Mn5Co6Ru (space group Cmmm) | DFT-r2SCAN | mean Bader basin volume (Mn) 10.7 Å³ | mean Bader basin volume (Co) 12.3 Å³ | mean Bader basin volume (Ru) 15.2 Å³